crystal	system	method	remark	average phonon-defect scattering rate at 2 THz due to the mass difference only [ns⁻¹]	average phonon-defect scattering rate at 3 THz due to the mass difference only [ns⁻¹]	average phonon-defect scattering rate at 4 THz due to the mass difference only [ns⁻¹]	average phonon-defect scattering rate at 6 THz due to the mass difference only [ns⁻¹]	average phonon-defect scattering rate at 8 THz due to the mass difference only [ns⁻¹]	average phonon-defect scattering rate at 12 THz due to the mass difference only [ns⁻¹]
4H-silicon carbide	lanthanum substitutional on silicon, 4H polytype, quasi-cubic (k) Si site, neutral, 1 unpaired electron, 1e20 defects/cm³	PBEsol (partly with r2SCAN force constants) + T-matrix and Boltzmann transport	the same calculation in r2SCAN missed its lab check; leaves out scattering by the defect's spin or reorientation; from a small supercell, whose images affect the defect strongly; the force constants are rough; sensitive to a small gap between the defect's levels	1.8	17	180	170	64	65